Calculated properties

PdSi (Pnma, No. 62), self-supporting film (orientation (010), thickness 0.17 nm), 1 atomic layer by PBEsol on rescaled r²SCAN geometries (remark: this method missed its lab check on elements' work functions; as cut, the layer is separate chains rather than a bonded sheet; partly reconstructed from the ideal cut) → WF 4.77 eV
bare h-La2O3(0001), Cl atom (bonded to 2 La of the surface) of reacted SiH2Cl2 (split into ClH2Si (on La and O) and Cl (on La)), coverage 0.83 per nm² by PBEsol ΔSCF on r²SCAN+rVV10 geometries (remark: not checked against measurements; other products may be lower; a little less sure, as it converged slowly) → Cl 2p3/2 BE shift (reference: Cl attached to Si in SiH2Cl2 vapor) -3.97 eV